Calculated properties

According to r2SCAN+rVV10, the reaction H(g) → H(surface) on reconstructed, initially clean β-Si3N4(0001) surface with 12.0 adsorbed H atoms per nm² (1.50 nm² supercell) (remark: not checked against measurements; a rebuilt layer, which a real surface needn't reach; its edge-sharing tetrahedra may be unusually reactive) has a mean differential reaction energy over the range from zero to this coverage of -3.63 eV. At the r2SCAN+rVV10 level, the reaction 1/2 O2(g) → O(surface) on initially clean Pd(111) after adsorption of 22.9 O atoms per nm² (0.79 nm² supercell) (remark: this method missed its lab check; a rebuilt layer, which a real surface needn't reach; its electronic state is in doubt; r2SCAN+rVV10's magnetism here may be an artefact) shows a mean differential reaction energy over the range from zero to this coverage of -0.83 eV and a mean energy change of the reaction on going from 15.3 nm⁻² to this coverage of -0.64 eV. According to r2SCAN+rVV10, the reaction O(surface) + F2(g) → 2 F(surface) + 1/2 O2(g) on restructured fluorinated hexagonal La2O3(0001) bearing F, with 2.5 O per nm² each replaced by 2 F (1.20 nm² supercell) (remark: not checked against measurements; a rebuilt layer, which a real surface needn't reach) has a mean differential reaction energy over the range from zero to this coverage of -5.51 eV. At the RPBE//r2SCAN+rVV10 level, the reaction 1/2 Br2(g) → Br(surface) on initially clean Ru(10-10) after adsorption of 4.4 Br atoms per nm² (0.92 nm² supercell) (remark: r2SCAN+rVV10 missed its lab check; r2SCAN+rVV10's magnetism here may be an artefact) shows a mean differential reaction energy over the range from zero to this coverage of -2.06 eV and a mean energy change of the reaction on going from 2.2 nm⁻² to this coverage of -2.07 eV. According to r2SCAN+rVV10, the reaction 1/2 S2(g) → S(surface) on initially clean Au(100) after adsorption of 0.7 S atoms per nm² (1.34 nm² supercell) (remark: this method missed its lab check) has a mean differential reaction energy over the range from zero to this coverage of -1.49 eV. According to r2SCAN+rVV10, the reaction HBr(g) → Br(surface) + 1/2 H2(g) on GaAs(110) + 8.9 Br/nm² (adsorbed on the bare surface) (1.35 nm² supercell) (remark: this method missed its lab check on metals; a rebuilt layer, which a real surface needn't reach) has a mean differential reaction energy over the range from zero to this coverage of -1.00 eV. At the rev-vdW-DF2//r2SCAN+rVV10 level, the reaction 1/2 Cl2(g) → Cl(surface) on initially clean Ir(100) after adsorption of 3.4 Cl atoms per nm² (1.18 nm² supercell) (remark: r2SCAN+rVV10 missed its lab check) shows a mean differential reaction energy over the range from zero to this coverage of -2.07 eV and a mean energy change of the reaction on going from 0.9 nm⁻² to this coverage of -2.07 eV. At the r2SCAN+rVV10 level, the reaction Cl(g) → Cl(surface) on clean CoSi2(111) (Si-Co-Si trilayer at the surface) after uptake of 3.6 Cl/nm² (1.10 nm² supercell) (remark: not checked against measurements) shows a mean differential reaction energy over the range from zero to this coverage of -3.55 eV. At the r2SCAN+rVV10 level, the reaction NH2(surface) + HF(g) → F(surface) + NH3(g) on GaN(10-10) terminated by one NH2 per top Ga and one H per top N, after NH2→F substitution of 2.0 per nm² (0.99 nm² supercell) (remark: not checked against measurements) shows a mean differential reaction energy over the range from zero to this coverage of -0.97 eV and a mean energy change of the reaction on going from 1.0 nm⁻² to this coverage of -0.98 eV. According to RPBE//r2SCAN+rVV10, the reaction 1/2 S2(g) → S(surface) on clean p(2×2)-reconstructed Ge(100) surface with asymmetric (buckled) dimers after uptake of 6.3 S atoms/nm² (1.28 nm² supercell) (remark: r2SCAN+rVV10 missed its lab check on metals; a rebuilt layer, which a real surface needn't reach) has a mean differential reaction energy over the range from zero to this coverage of -1.36 eV and a mean energy change of the reaction on going from 3.1 nm⁻² to this coverage of -1.41 eV. According to r2SCAN+rVV10, the reaction HF(g) → HF(surface, split or whole) on fluorinated monoclinic HfO2(001), with 7.6 bridging F per nm², after adsorbing 7.6 HF per nm² (1.05 nm² cell) (remark: not checked against measurements; a rebuilt layer, which a real surface needn't reach; the starting surface has a lower form) has a mean differential reaction energy over the range from zero to this coverage of -1.53 eV and a mean energy change of the reaction on going from 5.7 nm⁻² to this coverage of -1.32 eV. According to rev-vdW-DF2//r2SCAN+rVV10, the reaction S(g) → S(surface) on initially clean Ag(111) after adsorption of 13.9 S atoms per nm² (0.86 nm² supercell) (remark: r2SCAN+rVV10 missed its lab check; a rebuilt layer, which a real surface needn't reach) has a mean differential reaction energy over the range from zero to this coverage of -3.42 eV. At the RPBE//r2SCAN+rVV10 level, the reaction F(g) → F(surface) on originally adsorbate-free Si(111) in the (2×2) adatom/rest-atom reconstruction, with 3.9 F nm⁻² added by adsorption (1.53 nm² supercell) (remark: r2SCAN+rVV10 missed its lab check on metals) shows a mean differential reaction energy over the range from zero to this coverage of -5.37 eV. At the RPBE//r2SCAN+rVV10 level, the reaction 1/2 F2(g) → F(surface) on initially clean Rh(100) after adsorption of 0.9 F atoms per nm² (1.15 nm² supercell) (remark: r2SCAN+rVV10 missed its lab check) shows a mean differential reaction energy over the range from zero to this coverage of -2.50 eV. According to r2SCAN+rVV10, the reaction HI(g) → I(surface) + 1/2 H2(g) on initially clean Nb(110) after adsorption of 4.3 I atoms per nm² (0.92 nm² supercell) (remark: this method missed its lab check) has a mean differential reaction energy over the range from zero to this coverage of -3.15 eV. According to RPBE//r2SCAN+rVV10, the reaction O(surface) + F2(g) → 2 F(surface) + 1/2 O2(g) on rearranged, fluorinated (10-10) surface of wurtzite ZnO with fluorine on it, after exchange of 3.0 oxygen atoms per square nanometer for 2 F each (1.34 nm² supercell) (remark: not checked against measurements; a rebuilt layer, which a real surface needn't reach) has a mean differential reaction energy over the range from zero to this coverage of -3.30 eV. According to r2SCAN+rVV10, the reaction HCl(g) → HCl(surface, split or whole) on HCl-dosed hydroxylated m-ZrO2(001), 7.5 bridging OH/nm² before dosing and 7.5 HCl/nm² adsorbed (1.07 nm² supercell) (remark: not checked against measurements; a rebuilt layer, which a real surface needn't reach) has a mean differential reaction energy over the range from zero to this coverage of -1.04 eV and a mean energy change of the reaction on going from 5.6 nm⁻² to this coverage of -0.54 eV. According to rev-vdW-DF2//r2SCAN+rVV10, the reaction NH2(surface) + 1/2 Br2(g) → Br(surface) + 1/2 N2(g) + H2(g) on AlN(10-10) terminated by one NH2 per top Al and one H per top N, after NH2→Br substitution of 4.3 per nm² (0.93 nm² supercell) (remark: not checked against measurements) has a mean differential reaction energy over the range from zero to this coverage of -0.41 eV. At the rev-vdW-DF2//r2SCAN+rVV10 level, the reaction O(surface) + 2 HCl(g) → 2 Cl(surface) + H2O(g) on originally bare (1-102) face of alpha-Al2O3 with 1.6 oxygen atoms removed per square nanometer and 2 Cl put in place of each (1.22 nm² supercell) (remark: not checked against measurements; a rebuilt layer, which a real surface needn't reach) shows a mean differential reaction energy over the range from zero to this coverage of -1.20 eV and a mean energy change of the reaction on going from 0.8 nm⁻² to this coverage of -1.38 eV. At the r2SCAN+rVV10 level, the reaction H(surface) + HBr(g) → Br(surface) + H2(g) on H-terminated 4H-SiC(0001) (one H per top Si) with 1.0 H per nm² replaced by Br (0.98 nm² supercell) (remark: this method missed its lab check on metals; on the hexagonally stacked one of this polytype's two terraces) shows a mean differential reaction energy over the range from zero to this coverage of -0.96 eV. According to rev-vdW-DF2//r2SCAN+rVV10, the reaction HF(g) → HF(surface, split or whole) on F-containing amorphous SiO2 (restructured, HF uptake of 5.5 molecules nm⁻²) (1.45 nm² supercell) (remark: not checked against measurements; a rebuilt layer, which a real surface needn't reach; one patch of a glass that a learned potential made) has a mean energy change of the reaction on going from 4.1 nm⁻² to this coverage of -0.68 eV. According to RPBE//r2SCAN+rVV10, the reaction NH3(g) → N(surface) + 3/2 H2(g) on initially bare Mo(211), after adsorbing 6.2 N per nm² (0.97 nm² cell) (remark: r2SCAN+rVV10 missed its lab check; r2SCAN+rVV10's magnetism here may be an artefact) has a mean differential reaction energy over the range from zero to this coverage of -0.32 eV. According to r2SCAN+rVV10, the reaction H2O(g) → O(surface) + H2(g) on RuAl(110) + 4.0 O/nm² (adsorbed on the bare surface) (1.00 nm² supercell) (remark: this method missed its lab check; a rebuilt layer, which a real surface needn't reach; r2SCAN+rVV10's magnetism here may be an artefact) has a mean differential reaction energy over the range from zero to this coverage of -1.30 eV. At the HSE06//r2SCAN+rVV10 level, the reaction O(surface) + Br2(g) → 2 Br(surface) + 1/2 O2(g) on TiO2 (anatase) (001) surface, clean before treatment, with O loss of 5.5 atoms/nm² compensated by 2 Br per lost O (1.28 nm² supercell) (remark: not checked against measurements; a rebuilt layer, which a real surface needn't reach; the starting surface has a lower form) shows a mean differential reaction energy over the range from zero to this coverage of 0.46 eV. According to rev-vdW-DF2//r2SCAN+rVV10, the reaction Br(g) → Br(surface) on initially clean W(110) after adsorption of 4.7 Br atoms per nm² (0.85 nm² supercell) (remark: r2SCAN+rVV10 missed its lab check) has a mean differential reaction energy over the range from zero to this coverage of -3.87 eV. At the RPBE//r2SCAN+rVV10 level, the reaction 1/2 F2(g) → F(surface) on ZrN(100) + 4.8 F/nm² (adsorbed on the bare surface) (0.84 nm² supercell) (remark: not checked against measurements) shows a mean differential reaction energy over the range from zero to this coverage of -4.62 eV and a mean energy change of the reaction on going from 2.4 nm⁻² to this coverage of -4.53 eV. At the RPBE//r2SCAN+rVV10 level, the reaction 1/2 I2(g) → I(surface) on reconstructed clean C54-TiSi2(001) after adsorption of 0.6 I per nm² (1.57 nm² supercell) (remark: not checked against measurements) shows a mean differential reaction energy over the range from zero to this coverage of -1.40 eV. At the RPBE//r2SCAN+rVV10 level, the reaction OH(surface) + 1/2 Br2(g) → Br(surface) + 1/2 O2(g) + 1/2 H2(g) on hydroxylated bixbyite Y2O3(111) (3.1 bridging OH nm⁻²) after exchange of 2.1 OH nm⁻² for Br (1.94 nm² supercell) (remark: not checked against measurements) shows a mean differential reaction energy over the range from zero to this coverage of 1.08 eV. At the r2SCAN+rVV10 level, the reaction O(surface) + Cl2(g) → 2 Cl(surface) + 1/2 O2(g) on initially bare Cu2O(111), after replacing 0.8 O per nm² by 2 Cl each (1.24 nm² cell) (remark: not checked against measurements; a rebuilt layer, which a real surface needn't reach; its electronic state is in doubt) shows a mean differential reaction energy over the range from zero to this coverage of -2.66 eV. At the RPBE//r2SCAN+rVV10 level, the reaction Br(g) → Br(surface) on InP(110) + 12.2 Br/nm² (adsorbed on the bare surface) (1.47 nm² supercell) (remark: r2SCAN+rVV10 missed its lab check on metals; a rebuilt layer, which a real surface needn't reach) shows a mean differential reaction energy over the range from zero to this coverage of -2.08 eV. According to r2SCAN+rVV10, the reaction OH(surface) + HBr(g) → Br(surface) + H2O(g) on hydroxylated (111) surface of MgO bearing 13.1 bridging OH groups per nm², following replacement of 6.6 of these groups per nm² with bromine (0.92 nm² supercell) (remark: not checked against measurements; a rebuilt layer, which a real surface needn't reach) has a mean differential reaction energy over the range from zero to this coverage of 0.31 eV and a mean energy change of the reaction on going from 3.3 nm⁻² to this coverage of 0.73 eV. According to HSE06//r2SCAN+rVV10, the reaction 1/2 H2(g) → H(surface) on initially bare Si0.5Ge0.5(100), with buckled dimers (p(2×2)), after adsorbing 4.9 H per nm² (1.23 nm² cell) (remark: r2SCAN+rVV10 missed its lab check on metals; one random arrangement of the alloy) has a mean differential reaction energy over the range from zero to this coverage of -0.83 eV and a mean energy change of the reaction on going from 3.3 nm⁻² to this coverage of -0.86 eV.